DFT results

| Crystal | Space group | experiment | Method | Static dielectric constant κ |
|---|---|---|---|---|
| Zn3BeSe4 | I-42m | - | r²SCAN | 9.1 |
| BaP2O6 (barium metaphosphate) | P2_1/c | - | r²SCAN | 7.3 |
| Ba3Rh2MoO9 | P6_3/mmc | - | r²SCAN | 21.9 |
| BaSrSn | Pnma | - | r²SCAN | 27.7 |
| CaVSi4O11 | Pna2_1 | - | r2SCAN+U and HSE06 | 4.6 |
| P2S7 | P-1 | - | r2SCAN and r2SCAN+rVV10 | 6.1 |
| baddeleyite titania | - | TiO2 (rutile, P42/mnm): static permittivity 173 (single crystal, along the principal crystal axis) | r²SCAN | 26.3 |
| RbAgUSe3 | Cmcm | - | r2SCAN+rVV10 and HSE06 | 11.4 |
| WMoSeS3 | P3m1 | - | r2SCAN and r2SCAN+rVV10 | 11.7 |
| Y3GaO6 | Cmc2_1 | - | r²SCAN | 13.5 |
| AlTa3(PO4)6 | R3 | - | r²SCAN | 9.1 |
| C4H6NiO6 | P2_1/c | - | r2SCAN+U+rVV10 and HSE06 | 4.0 |
| IrP3O9 | P-1 | - | r²SCAN | 4.5 |
| Sr2AuSb | Fm-3m | - | r2SCAN and r2SCAN+rVV10 | 29.1 |
| GaRhS3 | Pnma | - | r²SCAN | 9.6 |
| GaSiS3 | P-31m | - | r2SCAN and r2SCAN+rVV10 | 14.0 |